Calculated properties

OH adsorbed on the Mo(321) surface at an ethylbenzene precoverage of 1.2 nm⁻², 1.67 nm² cell, PhEt: ethylbenzene by rev-vdW-DF2 → d(O_ads–Mo_surf), shortest 2.12 Å, r(O–H) within the adsorbate 0.97 Å